Calculated properties

ScZrMoO6 (No. 102) was studied in r2SCAN+U and HSE06 (remark: signs depend on the cell's orientation), where its piezoelectric modulus e15 equals -0.05 C/m², its piezoelectric modulus e31 equals -0.12 C/m² and its piezoelectric modulus e33 equals 0.22 C/m².
ordered Hg0.5Zn0.5Se (No. 115) was studied in r2SCAN+rVV10 and r2SCAN (remark: signs depend on the cell's orientation), where its piezoelectric modulus e15 equals -0.51 C/m² and its piezoelectric modulus e31 equals -0.19 C/m².
MgZn2MoN4 (I-42m) was studied in r2SCAN meta-GGA (remark: signs depend on the cell's orientation), where its piezoelectric modulus e14 equals -0.24 C/m² and its piezoelectric modulus e36 equals -0.57 C/m².
melilite-type Sr2MgSi2O7 was studied in r2SCAN meta-GGA (remark: signs depend on the cell's orientation), where its piezoelectric modulus e14 equals 0.05 C/m² and its piezoelectric modulus e36 equals -0.15 C/m².
KPrP4O12 (No. 4) was studied in r2SCAN meta-GGA (remark: signs depend on the cell's orientation), where its piezoelectric modulus e34 equals -0.08 C/m² and its piezoelectric modulus e36 equals -0.04 C/m².
Within r2SCAN and PBEsol+U, Er3BeCrS7 (No. 173) (remark: signs depend on the cell's orientation) is found to have a piezoelectric modulus e14 of 0.00 C/m², a piezoelectric modulus e15 of 0.27 C/m², a piezoelectric modulus e31 of -0.16 C/m² and a piezoelectric modulus e33 of -0.71 C/m².
ZnGaAlTe2Se2 (No. 1) was studied in r2SCAN+rVV10 and r2SCAN (remark: signs depend on the cell's orientation), where its piezoelectric modulus e21 equals 0.01 C/m², its piezoelectric modulus e22 equals 0.02 C/m², its piezoelectric modulus e23 equals 0.03 C/m², its piezoelectric modulus e24 equals -0.02 C/m², its piezoelectric modulus e25 equals -0.06 C/m² and its piezoelectric modulus e26 equals 0.02 C/m².
SrCa3V4O12 (Pm) was studied in r2SCAN+U and HSE06 (remark: signs depend on the cell's orientation), where its piezoelectric modulus e31 equals 1.48 C/m², its piezoelectric modulus e32 equals -0.33 C/m², its piezoelectric modulus e33 equals 0.40 C/m² and its piezoelectric modulus e35 equals -0.17 C/m².
Within r2SCAN meta-GGA, Zn2VN3 (No. 36) (remark: signs depend on the cell's orientation) is found to have a piezoelectric modulus e15 of -0.15 C/m², a piezoelectric modulus e24 of -0.15 C/m², a piezoelectric modulus e31 of -0.38 C/m², a piezoelectric modulus e32 of -0.46 C/m² and a piezoelectric modulus e33 of 0.51 C/m².
ordered Mg0.5Hg0.5S (No. 115) was studied in r2SCAN meta-GGA (remark: signs depend on the cell's orientation), where its piezoelectric modulus e15 equals -0.48 C/m² and its piezoelectric modulus e31 equals -0.41 C/m².
Within r2SCAN meta-GGA, Sr4Al6O12S (I-43m) (remark: signs depend on the cell's orientation) is found to have a piezoelectric modulus e14 of 0.65 C/m².
Within r2SCAN meta-GGA, Hg3S2F2 (I213) (remark: signs depend on the cell's orientation) is found to have a piezoelectric modulus e14 of -0.53 C/m².
BaAg2GeSe3S (No. 1) was studied in r2SCAN+rVV10 and r2SCAN (remark: signs depend on the cell's orientation), where its piezoelectric modulus e31 equals 0.07 C/m², its piezoelectric modulus e32 equals -0.12 C/m², its piezoelectric modulus e33 equals -0.08 C/m², its piezoelectric modulus e34 equals 0.00 C/m², its piezoelectric modulus e35 equals 0.05 C/m² and its piezoelectric modulus e36 equals 0.02 C/m².
MgGaAlS4 (No. 82) was studied in r2SCAN meta-GGA (remark: signs depend on the cell's orientation), where its piezoelectric modulus e14 equals -0.18 C/m², its piezoelectric modulus e15 equals -0.05 C/m², its piezoelectric modulus e31 equals -0.06 C/m² and its piezoelectric modulus e36 equals -0.27 C/m².
Ag2GaAlTe4 (I-4) was studied in r2SCAN+rVV10 and r2SCAN (remark: signs depend on the cell's orientation), where its piezoelectric modulus e14 equals 0.11 C/m², its piezoelectric modulus e15 equals 0.01 C/m², its piezoelectric modulus e31 equals 0.01 C/m² and its piezoelectric modulus e36 equals -0.02 C/m².
Within r2SCAN+rVV10 and r2SCAN, Ba5P2OS (No. 36) (remark: signs depend on the cell's orientation) is found to have a piezoelectric modulus e15 of 0.17 C/m², a piezoelectric modulus e24 of 0.25 C/m², a piezoelectric modulus e31 of -0.78 C/m², a piezoelectric modulus e32 of 0.83 C/m² and a piezoelectric modulus e33 of -0.66 C/m².
Within r2SCAN+rVV10 and r2SCAN, ordered Hg0.5Cd0.5S (No. 122) (remark: signs depend on the cell's orientation) is found to have a piezoelectric modulus e14 of 0.50 C/m² and a piezoelectric modulus e36 of 0.55 C/m².
Cu2ZnSiTe2S2 (No. 5) was studied in r2SCAN meta-GGA (remark: signs depend on the cell's orientation), where its piezoelectric modulus e34 equals 0.00 C/m² and its piezoelectric modulus e36 equals 0.00 C/m².
ordered Mg0.25Hg0.75S (No. 215) was studied in r2SCAN+rVV10 and r2SCAN (remark: signs depend on the cell's orientation), where its piezoelectric modulus e14 equals 0.68 C/m².
CaLaCrMoO6 (Pc) was studied in r2SCAN+U and HSE06 (remark: signs depend on the cell's orientation), where its piezoelectric modulus e31 equals -0.06 C/m², its piezoelectric modulus e32 equals -0.04 C/m², its piezoelectric modulus e33 equals 0.05 C/m² and its piezoelectric modulus e35 equals 0.04 C/m².
Within r2SCAN+rVV10 and r2SCAN, wurtzite AlSb (P63mc) (remark: signs depend on the cell's orientation) is found to have a piezoelectric modulus e15 of 0.00 C/m², a piezoelectric modulus e31 of 0.02 C/m² and a piezoelectric modulus e33 of -0.10 C/m².
Mn2(PO4)Cl (No. 33) was studied in r2SCAN+U and HSE06 (remark: signs depend on the cell's orientation), where its piezoelectric modulus e15 equals -0.21 C/m², its piezoelectric modulus e24 equals -0.42 C/m², its piezoelectric modulus e31 equals -0.44 C/m², its piezoelectric modulus e32 equals -0.31 C/m² and its piezoelectric modulus e33 equals 0.32 C/m².
ordered AlSb0.5As0.5 (No. 122) was studied in r2SCAN+rVV10 and r2SCAN (remark: signs depend on the cell's orientation), where its piezoelectric modulus e14 equals 0.07 C/m² and its piezoelectric modulus e36 equals 0.08 C/m².
Within r2SCAN meta-GGA, InGaSiF6 (No. 156) (remark: signs depend on the cell's orientation) is found to have a piezoelectric modulus e15 of -0.13 C/m², a piezoelectric modulus e22 of -0.16 C/m², a piezoelectric modulus e31 of 1.02 C/m² and a piezoelectric modulus e33 of 0.67 C/m².